Calculated properties

formula  symmetry  method  electron mass in the lightest direction [mₑ]  electron mass in the heaviest direction [mₑ]  density-of-states mass of the electrons [mₑ]  electrons' distance to the next band at their edge [eV]  electrons' least distance to the next band, among the states near their edge [eV]  distance from the electrons' edge to the other spin's [eV]
CaYNiFeO6  Pc  r²SCAN+U  0.71  1.23  1.88  0.32  0.05  1.33